formula  space group  theory  result  experiment
β-V2O5  -  r2SCAN+rVV10  theoretical density 3.87 g cm⁻³; E_coh per atom 5.94 eV/atom  V2O5 (orthorhombic, Pmmn): cohesive energy = 3802 kJ/mol (atomization energy at 0 K); V2O5 (shcherbinaite, Pmmn): density = 3.36 g/cm³ (synthetic)
Fe2Al2Si3  P1  DFT-r2SCAN  theoretical density 4.10 g cm⁻³; formation energy with respect to competing phases 66 meV atom⁻¹; E_coh per atom 4.55 eV/atom  -
MgAu3Al5  Imm2  DFT-PBEsol  theoretical density 7.47 g cm⁻³; formation energy with respect to competing phases 26 meV atom⁻¹; total DOS at the Fermi energy 0.33 per eV per atom  -
K2Ba2GaGe2  C2/m  DFT-r2SCAN  theoretical density 3.56 g cm⁻³; formation energy with respect to competing phases 97 meV atom⁻¹; E_coh per atom 2.73 eV/atom; total DOS at the Fermi energy 0.72 per eV per atom  -